Computed values

compound; case; functional; remark; maximum adsorption-induced Mo–C bond length change [angstrom]; largest change in carbon-carbon bond length on adsorption [angstrom]; maximum adsorption-induced C–H bond length change [angstrom]
Mo(C6H6)2 on unpassivated, bare Co(0001); undissociated, 1.19 molecules/nm²; r2SCAN+rVV10; partly dissociated, with a bond stretched by over 18%; 2.257; 0.088; 0.027